DFT results

beta-Ga2O3 in C2/m, Mg on Ga's site next to Zn on Ga's site, charge 0, spin 1, on the Ga site with 4 O at a mean 1.84 Å and the Ga site with 6 O at a mean 2.00 Å, about C1 symmetry, nucleus: Ga with 4 O at 1.81 to 1.89 Å, 1.89 Å from the atom with the most spin; r²SCAN on HSE06 geometries (remark: the ground state is unsure; the isotropic part lacks core polarization; in a test radical the isotropic part was over 25% off the all-electron value); isotropic hyperfine parameter a(⁶⁹Ga) -38.1 MHz; anisotropic part (A∥ − a$_{iso}$)/2 of the ⁶⁹Ga hyperfine interaction -0.68 MHz
wurtzite GaN in P63mc, Cd on Ga's site next to S on N's site, charge +1, spin 1/2, about C1 symmetry, nucleus: Ga with 4 N at 1.92 to 1.96 Å, 5.21 Å from the atom with the most spin; DD-PBE0 on HSE06 geometries (remark: the isotropic part lacks core polarization); isotropic hyperfine parameter a(⁶⁹Ga) -30.2 MHz; anisotropic part (A∥ − a$_{iso}$)/2 of the ⁶⁹Ga hyperfine interaction 3.07 MHz
zinc-blende GaAs in F-43m, Ga on As's site next to N on As's site, charge -1, spin 1/2, about C1 symmetry, nucleus: Ga with 1 Ga at 2.45 Å and 3 As at 2.47 to 2.50 Å, 2.45 Å from the atom with the most spin; HSE06 (remark: the isotropic part lacks core polarization); isotropic hyperfine parameter a(⁶⁹Ga) 239 MHz; anisotropic part (A∥ − a$_{iso}$)/2 of the ⁶⁹Ga hyperfine interaction 20.0 MHz
3C-GaP, Nb incorporated on the Ga sublattice, charge +1, spin 1/2, about D2d symmetry, nucleus: Ga with 4 P at 2.35 to 2.38 Å, 3.91 Å from the atom with the most spin, mean of 8 alike; HSE06 (remark: the isotropic part lacks core polarization); isotropic hyperfine parameter a(⁶⁹Ga) 82.9 MHz; anisotropic part (A∥ − a$_{iso}$)/2 of the ⁶⁹Ga hyperfine interaction 4.37 MHz